Calculated properties

CuGaAl (I4mm) by r2SCAN (remark: doubtful: two programs disagree under PBEsol) => energy relative to the F-43m structure 146.6 meV/atom